Calculated properties

Compound; Symmetry; System; Method; Lowest optical phonon at the zone centre (negative if imaginary) [cm⁻¹]
ordered K0.25Li1.75O; P-43m; -; MACE-MPA-0 (machine-learned potential); -81.83
HgSTeZn; R3m; P = 6 GPa; Stillinger-Weber (force field); 60.18
ordered Cd0.8Hg0.2S; Imm2; biaxially strained by +1% in the (001) plane; PET-MAD-S 1.6+D3(BJ) (machine-learned potential); 23.55
C2Ge2Hf3Sn; P3m1; -; PET-OMat-S (machine-learned potential); -25.99